Compound, Space group, Functional, Computed band gap [eV]
In2Se7, P212121, HSE, 1.6
Ta21Se5S4, P4, r2SCAN+rVV10, 0.0
InRbSb, C2/m, HSE, 0.4
InGaF4, Pnma, r²SCAN, 2.1
GaCo8Ca4KGe7, I4mm, HSE, 0.0
Ge2Si, Pmma, G0W0 with spin-orbit coupling, 0.8
FeTaO4 (iron orthotantalate), C2/m, r2SCAN+U, 2.8
WTa6La8SiO32, P1, r2SCANh, 4.1